Calculated properties

rev-vdW-DF2 run on CH overlayer on Mo(110), 1.12 nm² of surface per periodic cell (remark: at best metastable in rev-vdW-DF2; lies above a mixture of thinner and denser layers in rev-vdW-DF2) finished: mean reaction energy per adsorbate for forming the adlayer from CH4(g) and H2(g), at 12.5 nm⁻² = 0.95 eV
r²SCAN+rVV10 run on hydroxylated monoclinic ZrO2(-111) facet bearing 4.5 bridging OH groups per square nanometer, reaction O-H* + Ru(tmm)(CO)3 → O-Ru(CO)3(tmm·H)* (Ru(tmm)(CO)3 = tricarbonyl(trimethylenemethane)ruthenium) at a full inhibitor layer of 3-hexyne (bound by hexyne + H* → C6H11*; 3.0 per nm²), less one molecule per cell,, cell footprint 1.33 nm² (remark: the reference layer relaxed to a lower form) finished: Bader atomic charge of the O atom taking part in the reaction, at the transition state = -1.26 e, Bader atomic charge of the H atom taking part in the reaction, at the transition state = 0.24 e, Bader atomic charge of the Ru atom taking part in the reaction, at the transition state = 0.98 e, Bader atomic charge of the C atom taking part in the reaction, at the transition state = -0.19 e